DFT results

HfZrSn2Te8, freestanding sheet; r²SCAN (remark: doubtful: it includes the strain energy of another functional's geometry); ΔE_mix vs. isostructural 2D ZrSnTe4 and 2D HfSnTe4 0.036 meV per atom